DFT results

Crystal  Symmetry  Functional  Remark  ΔEf [eV atom⁻¹]
Hg₂MgS₃  Pmn2₁  PET-OMAD-S (machine-learned potential)  -  -0.6
WReSnNbS₈  Pmm2  DFT-LDA  -  -0.6
WNbSe₄  Cmmm  DFT (PBEsol)  -  -0.4
WTiCN  P2/m  TPSS  doubtful: it includes the strain energy of another functional's geometry  -0.7
MoTiN₂  P6̄m2  r2SCAN meta-GGA  doubtful: it includes the strain energy of another functional's geometry  -1.1
TaSbSe₅  I4mm  DFT (PBEsol)  -  0.1
Sr2WTeO8  I-4  LAK  -  -2.5
BaMgPt6O8  Pm-3  DFT (PBE)  -  -0.9
MgGa2P2  P63/mmc  PET-OMAD-S (machine-learned potential)  -  -0.4
Ga₂NCl  Pmn2₁  rev-vdW-DF2  -  -0.4
GaGe  P6₃mc  rVV10  doubtful: it includes the strain energy of another functional's geometry  0.2
Pb2SSe  P4/mmm  DFT (PBE)  -  -0.5